| Crystal | Space group | System | Theory | Remark | Result |
|---|---|---|---|---|---|
| trigonal AlInWO₆ | P312 | +2% biaxial strain in the (10-10) plane | r²SCAN | without LO-TO splitting | top optical phonon 823 cm-1 |
| rhombohedral Ba₂Mg₃Si | R3̄m | - | mBEEF | - | density of states within about 0.2 eV of the Fermi level 0.589 states/eV per atom |
| BaAgAuGa2 | Imm2 | - | r²SCAN | - | density of states within about 0.2 eV of the Fermi level 0.345 states/eV per atom; Drude plasma energy (mean over directions) 4.388 eV; resistivity times mean free path, ρλ (mean over directions) 19.37 10⁻¹⁶ Ω m² |
| cubic double perovskite strontium aluminum niobate | - | +4.5% uniaxial strain along [111] | LDA | - | mean electronic relative permittivity 4.661; long-wavelength refractive index (mean over directions) 2.159; birefringence (extraordinary less ordinary index) 0.031 |